Task: estimate the r2SCAN result for an O atom (bonded to 2 In, 1 Ga and 1 Zn at 1.95 to 2.27 Å) in InGaZnO4 in the amorphous state (quenched sample no. 6, free of defects) (remark: such values missed their lab check; a learned potential made the glass).
Answer: nuclear quadrupole coupling constant C_Q of ¹⁷O 1.52 MHz and quadrupolar asymmetry parameter ηQ 0.50